Calculations on the aqueous oxidation of the Si-C bond in SiF3-CH2SiH3, a cluster model of SiC or SiCO, by the HO2⁻ anion (3 further explicit waters, etchant at 1 mol/L, multistep oxidation) with PBE0-D3(BJ)/SMD//B3LYP-D4 (remark: this method missed its lab check) yield a Gibbs energy of the reactant complex relative to the separated reactants (25 °C) of 30.3 kJ/mol, a Gibbs energy of the first intermediate relative to the separated reactants (adduct, 25 °C) of -28.7 kJ/mol, a Gibbs energy of the second transition state relative to the separated reactants (Si-O forms, 25 °C) of 1.9 kJ/mol, a Gibbs energy of the second intermediate relative to the separated reactants (adduct, 25 °C) of 2.1 kJ/mol, a Gibbs energy of the third transition state relative to the separated reactants (C-O forms, Si-C breaks, O-O breaks and H transfer, 25 °C) of 78.2 kJ/mol and a Gibbs energy of the product complex relative to the separated reactants (25 °C) of -352.3 kJ/mol. With ωB97M-V/SMD//B3LYP-D4, we obtain for aqueous-phase scission of the silicon–oxygen bond in SiF3-OSi(OH)3 (a molecular model for SiO2) by HF (4 further explicit waters, etchant at 1 mol/L, associative path) (remark: this method missed its lab check) a Gibbs energy of the reactant complex relative to the separated reactants (25 °C) of 14.8 kJ/mol, a Gibbs energy of the first transition state relative to the separated reactants (Si-F forms and H transfer, 25 °C) of 24.6 kJ/mol, a Gibbs energy of the first intermediate relative to the separated reactants (adduct, 25 °C) of -12.9 kJ/mol, a Gibbs energy of the second transition state relative to the separated reactants (Si-O forms, 25 °C) of 12.5 kJ/mol, a Gibbs energy of the second intermediate relative to the separated reactants (adduct, 25 °C) of -1.1 kJ/mol and a Gibbs energy of the third intermediate relative to the separated reactants (adduct, 25 °C) of -12.2 kJ/mol. Calculations on aqueous-phase scission of the silicon–oxygen bond in Si(OH)F2-OSiH3 (a molecular model for SiO2) by HF (1 further explicit water, etchant at 1 mol/L, associative path) with ωB97M-V/SMD//B3LYP-D4 (remark: this method missed its lab check) yield a Gibbs energy of the reactant complex relative to the separated reactants (25 °C) of 21.5 kJ/mol, a Gibbs energy of the first transition state relative to the separated reactants (Si-F forms and H transfer, 25 °C) of 39.8 kJ/mol, a Gibbs energy of the first intermediate relative to the separated reactants (adduct, 25 °C) of 38.9 kJ/mol, a Gibbs energy of the second transition state relative to the separated reactants (H transfer, 25 °C) of 42.1 kJ/mol, a Gibbs energy of the second intermediate relative to the separated reactants (adduct, 25 °C) of 11.2 kJ/mol and a Gibbs energy of the third transition state relative to the separated reactants (2 H transfers, 25 °C) of 50.4 kJ/mol. Calculations on the aqueous cleavage of the Si-N bond of Si(NH2)3-NH2 (a cluster model of silicon nitride) by water (2 further explicit waters, in pure water, associative path) with LC-ωPBE-D3(BJ)/SMD//B3LYP-D4 (remark: this method missed its lab check) yield a Gibbs energy of the reactant complex relative to the separated reactants (25 °C) of 15.1 kJ/mol, a Gibbs energy of the first transition state relative to the separated reactants (Si-O forms, 25 °C) of 79.9 kJ/mol, a Gibbs energy of the intermediate relative to the separated reactants (adduct, 25 °C) of -4.9 kJ/mol, a Gibbs energy of the second transition state relative to the separated reactants (Si-N breaks, 25 °C) of 0.8 kJ/mol and a Gibbs energy of the product complex relative to the separated reactants (25 °C) of -46.1 kJ/mol. Calculations on the aqueous cleavage of the Si-O bond of SiF3-OSi(OH)3 (a cluster model of SiO2) by water (6 further explicit waters, in pure water, associative path) with PBE0-D3(BJ)/SMD//B3LYP-D4 (remark: this method missed its lab check) yield a Gibbs energy of the reactant complex relative to the separated reactants (25 °C) of 4.6 kJ/mol, a Gibbs energy of the first transition state relative to the separated reactants (Si-O forms, 25 °C) of 12.8 kJ/mol, a Gibbs energy of the first intermediate relative to the separated reactants (adduct, 25 °C) of -11.7 kJ/mol, a Gibbs energy of the second intermediate relative to the separated reactants (adduct, 25 °C) of -15.7 kJ/mol, a Gibbs energy of the third transition state relative to the separated reactants (H transfer, 25 °C) of 16.6 kJ/mol and a Gibbs energy of the third intermediate relative to the separated reactants (adduct, 25 °C) of 13.8 kJ/mol. Calculations on the cleavage of the silicon–bromine bond by aqueous F⁻ on a halogen-etched silicon surface modeled as a Si(SiH3)3–Br cluster (1 further explicit water, etchant at 1 mol/L, associative path) with LC-ωPBE-D3(BJ)/SMD//B3LYP-D4 (remark: this method missed its lab check; with so few waters the separated reactants lie too high, so the etchant seems too reactive) yield a Gibbs energy of the reactant complex relative to the separated reactants (25 °C) of 29.1 kJ/mol, a Gibbs energy of the intermediate relative to the separated reactants (adduct, 25 °C) of -64.4 kJ/mol and a Gibbs energy of the product complex relative to the separated reactants (25 °C) of -70.2 kJ/mol. Calculations on aqueous-phase scission of the zinc–sulfur bond in Zn(OH)(H2O)2-SH (a molecular model for ZnS) by H3PO4 (3 further explicit waters, etchant at 1 mol/L, a path on which the metal first binds the new group) with r²SCAN-D4/SMD//B3LYP-D4 (remark: this method missed its lab check; includes the metal's uptake of water; the metal may hold too few waters) yield a Gibbs energy of the reactant complex relative to the separated reactants (25 °C) of -46.3 kJ/mol, a Gibbs energy of the first transition state relative to the separated reactants (Zn-O forms, 25 °C) of -31.5 kJ/mol, a Gibbs energy of the intermediate relative to the separated reactants (with the bond whole and a new group other than water on the metal, 25 °C) of -64.9 kJ/mol, a Gibbs energy of the second transition state relative to the separated reactants (Zn-S breaks, 25 °C) of -11.4 kJ/mol and a Gibbs energy of the product complex relative to the separated reactants (25 °C) of -20.7 kJ/mol. Calculations on the aqueous cleavage of the Ge-Ge bond of Ge(OGeH3)3-GeH3 (a cluster model of germanium under its native oxide) by HF (3 further explicit waters, etchant at 1 mol/L, associative path) with r²SCAN-D4/SMD//B3LYP-D4 (remark: this method missed its lab check) yield a Gibbs energy of the reactant complex relative to the separated reactants (25 °C) of 14.5 kJ/mol, a Gibbs energy of the first transition state relative to the separated reactants (Ge-F forms and 2 H transfers, 25 °C) of 38.8 kJ/mol, a Gibbs energy of the first intermediate relative to the separated reactants (adduct, 25 °C) of 36.1 kJ/mol, a Gibbs energy of the second transition state relative to the separated reactants (Ge-Ge breaks, 25 °C) of 150.2 kJ/mol, a Gibbs energy of the second intermediate relative to the separated reactants (with the bond broken and a new group on the center, 25 °C) of 134.6 kJ/mol and a Gibbs energy of the third transition state relative to the separated reactants (2 H transfers, 25 °C) of 133.1 kJ/mol. With r²SCAN-D4/SMD//B3LYP-D4, we obtain for the Si–N bond-breaking reaction in the etching of SiCN by aqueous OH⁻ with N(CH3)4⁺, modeled by the Si(CH3)3-NHSiH3 cluster (3 further explicit waters, etchant at 1 mol/L, its parts already together, associative path) (remark: this method missed its lab check) a Gibbs energy of the reactant complex relative to the separated reactants (25 °C) of 26.7 kJ/mol, a Gibbs energy of the first transition state relative to the separated reactants (Si-O forms, 25 °C) of 81.8 kJ/mol, a Gibbs energy of the intermediate relative to the separated reactants (adduct, 25 °C) of 78.0 kJ/mol, a Gibbs energy of the second transition state relative to the separated reactants (Si-N breaks and H transfer, 25 °C) of 85.2 kJ/mol and a Gibbs energy of the product complex relative to the separated reactants (25 °C) of -23.3 kJ/mol. Calculations on the aqueous WO2(OH)-OWO2OH + HF2⁻ reaction (W–O cleavage, WO3 cluster model) (3 further explicit waters, etchant at 1 mol/L, a path on which the metal first binds the new group) with ωB97M-V/SMD//B3LYP-D4 (remark: this method missed its lab check; includes the metal's uptake of water; the metal may hold too few waters; forms with a further bridge, which can be much lower, were left out) yield a Gibbs energy of the reactant complex relative to the separated reactants (25 °C) of -50.2 kJ/mol, a Gibbs energy of the first intermediate relative to the separated reactants (with the bond whole and a new group other than water on the metal, 25 °C) of -79.7 kJ/mol, a Gibbs energy of the second transition state relative to the separated reactants (W-F forms and H transfer, 25 °C) of -55.2 kJ/mol, a Gibbs energy of the second intermediate relative to the separated reactants (with the bond whole and a new group other than water on the metal, 25 °C) of -107.5 kJ/mol and a Gibbs energy of the third transition state relative to the separated reactants (W-O breaks, 25 °C) of -54.9 kJ/mol. Calculations on the oxidation of the Si-Si linkage in SiF3-SiH2F (a molecular model of silicon) in aqueous media with H2O2 as the oxidant (3 further explicit waters, etchant at 1 mol/L, multistep oxidation) with ωB97M-V/C-PCM//B3LYP-D4 (remark: this method missed its lab check) yield a Gibbs energy of the reactant complex relative to the separated reactants (25 °C) of 14.3 kJ/mol, a Gibbs energy of the first transition state relative to the separated reactants (Si-O forms, 25 °C) of 20.6 kJ/mol, a Gibbs energy of the first intermediate relative to the separated reactants (with the bond whole, 25 °C) of 8.9 kJ/mol, a Gibbs energy of the second transition state relative to the separated reactants (H transfer, 25 °C) of 20.6 kJ/mol, a Gibbs energy of the second intermediate relative to the separated reactants (with the bond whole, 25 °C) of 23.3 kJ/mol and a Gibbs energy of the third transition state relative to the separated reactants (2 Si-O bonds form, Si-Si breaks, O-O breaks and H transfer, 25 °C) of 47.2 kJ/mol. With ωB97M-V/SMD//B3LYP-D4, we obtain for aqueous-phase scission of the titanium–oxygen bond in TiF3-OTi(OH)3 (a molecular model for TiO2) by H3PO4 (3 further explicit waters, etchant at 1 mol/L, a path on which the metal first binds the new group) (remark: this method missed its lab check; includes the metal's uptake of water; the metal may hold too few waters; forms with a further bridge, which can be much lower, were left out) a Gibbs energy of the reactant complex relative to the separated reactants (25 °C) of -41.7 kJ/mol, a Gibbs energy of the first transition state relative to the separated reactants (Ti-O forms, 25 °C) of -19.3 kJ/mol, a Gibbs energy of the first intermediate relative to the separated reactants (with the bond whole and a new group other than water on the metal, 25 °C) of -64.4 kJ/mol, a Gibbs energy of the second transition state relative to the separated reactants (H transfer, 25 °C) of -29.8 kJ/mol, a Gibbs energy of the second intermediate relative to the separated reactants (with the bond whole and a new group other than water on the metal, 25 °C) of -53.2 kJ/mol and a Gibbs energy of the third transition state relative to the separated reactants (Ti-O breaks, 25 °C) of -14.1 kJ/mol.